hexagonal YCu2Zn3 (space group P6/mmm) by DFT-r2SCAN -> reflectance (450 nm) 34 %, reflectance (550 nm) 55 %, reflectance (633 nm) 71 %, reflectance (650 nm) 72 %